r2SCAN predicts that the (1 1 0) surface of germanium (Ge) (Ia-3, cubic) (film thickness: 9.8 Å, termination: H) (remark: doubtful: it includes the strain energy of another functional's geometry) has an E_surf with the bulk solid and H2 molecules as reference states of 0.371 J m-2.

PET-OMat-S+D3(BJ) (machine-learned potential) gives the (1 1 0) 3C-carborundum surface (F-43m, cubic) (film thickness: 6.2 Å, termination: H) an E_surf with the bulk solid and H2 molecules as reference states of 0.104 J m-2.

WC predicts that the (1 1 0) zincblende Si0.5Ge0.5 surface (film thickness: 7.9 Å, termination: H) has an E_surf with the bulk solid and H2 molecules as reference states of 0.277 J m-2.